DFT results

compound	space group	case	theory	remark	result
beta-Ga₂O₃	C2/m, monoclinic	C–N complex (C_O–N_O), charge 0, spin 1/2, on the O site with 3 Ga at a mean 1.87 Å and the O site with 3 Ga at a mean 1.87 Å, about Cs symmetry, nucleus: Ga with 4 O at 1.84 to 1.87 Å, 4.75 Å from the atom with the most spin, mean of 2 alike	HSE06	this charge is never the stable one	quadrupole coupling eQVzz/h of ⁶⁹Ga 15.3 MHz; field-gradient asymmetry η 0.56; net spin on the atom (in its Voronoi cell) 0.002 electrons; net s spin on the atom (in its PAW sphere) 0.001 electrons; net p spin on the atom (in its PAW sphere) 0.002 electrons; net d spin on the atom (in its PAW sphere) 0.001 electrons
GaN	-	substitutional Pt on the Ga site, charge 0, spin 3/2, about C3v symmetry, nucleus: Ga with 4 N at 1.93 to 1.95 Å, 3.2 Å from the atom with the most spin, mean of 3 alike	DD-PBE0 on HSE06 geometries	the sign means little, as η is near 1	quadrupole coupling eQVzz/h of ⁶⁹Ga 4.73 MHz
InGaZnO₄	P2/m, monoclinic	substitutional Re on the Ga site, Ga and Zn ordered in rows, charge +3, spin 1/2, about Cs symmetry, nucleus: Ga with 4 O at 1.84 to 1.93 Å, 3.29 Å from the atom with the most spin	PBEsol on HSE06 geometries	-	quadrupole coupling eQVzz/h of ⁶⁹Ga 15.4 MHz; net spin on the atom (in its Voronoi cell) 0.014 electrons